First-principles data

Task: estimate the transition-state theory on r²SCAN+rVV10 result for the reaction [C5H9O2]* + Ru(EtCp)2 → EtCp* + [C5H9O2]Ru(EtCp)* (Ru(EtCp)2 = bis(ethylcyclopentadienyl)ruthenium) at a full inhibitor layer of pivalic acid (bound by tBuCOOH → C5H9O2* + ½ H2; 3.9 per nm²), less one molecule per cell, on bare TiN(100) (1.78 nm² cell, gas at 10 Pa) (remark: not checked against measurements; a lower path may exist; a structure isn't fully relaxed; from a constrained structure, not a true saddle; with estimated vibrations).
Answer: log10 of the reaction probability per surface collision at 250 °C -69.1

Task: estimate the transition-state theory on rev-vdW-DF2//r²SCAN+rVV10 result for the reaction Et2S2 → C2H5S* + C2H5S* (Et2S2 = diethyl disulfide) on bare Ru(0001) (1.01 nm² cell, gas at 10 Pa) (remark: this method missed its lab check on sticking probabilities; an upper limit; no saddle was found).
Answer: log10 of the reaction probability per surface collision at 250 °C 0.0

Q: What does transition-state theory on optB88-vdW//r²SCAN+rVV10 give for the reaction MoO2Cl2 → MoO2Cl* + Cl* at a full inhibitor layer of pivalic acid (bound by tBuCOOH → C5H9O* + O* + ½ H2; 2.6 per nm²), less one molecule per cell, on clean (110) surface of molybdenum (in-plane cell area 1.54 nm², pressure of the gas 10 Pa) (remark: not checked against measurements; an upper limit; with estimated vibrations)?
A: The log10 of the reaction probability per surface collision at 400 °C is 0.0.

Task: estimate the transition-state theory on optB88-vdW//r²SCAN+rVV10 result for the reaction [C6H6N]* + Mo(C6H6)2 → [C6H6N]Mo(C6H6)* + C6H6 at a full inhibitor layer of aniline (bound by aniline + OH* → C6H6N* + H2O; 4.5 per nm²) on amorphous Al2O3 film surface with an areal OH density of 7.2/nm² (in-plane cell area 1.11 nm², pressure of the gas 10 Pa) (remark: not checked against measurements; a higher saddle may lie on the way; a structure isn't fully relaxed; from a constrained structure, not a true saddle; one patch of a glass that a learned potential made; the slab has a lower form; with estimated vibrations).
Answer: log10 of the reaction probability per surface collision at 250 °C -48.9